PaGe (P6<sub>3</sub>/mmc, No. 194)
functional: r2SCAN
bulk modulus B: 92 GPa

La<sub>5</sub>O<sub>4</sub>Se<sub>2</sub>F<sub>2</sub> (R-3m, No. 166)
functional: r2SCAN
net spin moment: 0.00 Bohr magnetons per atom